According to r2SCAN molecular dynamics, the recoil ejection of AlF from the surface of AlN(0001) with θ(F) = 3/4 ML, 1 ML being one per top Al (AlF launched as a whole with 13.59 eV along the outward normal, its Al having 3 bonds to surface N and lying 1.67 Å below the outermost atom, 1.00 nm² surface cell, T = 0 K, single trajectory) has a force on the AlF group directed back towards the surface at 7.2 fs of 5.21 eV/Å, a force on the AlF group directed back towards the surface at 14.85 fs of 6.77 eV/Å, a force on the AlF group directed back towards the surface at 23.82 fs of 6.47 eV/Å, a force on the AlF group directed back towards the surface at 36.22 fs of 5.20 eV/Å, a force on the AlF group directed back towards the surface at 55.01 fs of 1.24 eV/Å and a force on the AlF group directed back towards the surface at 77.46 fs of 0.05 eV/Å.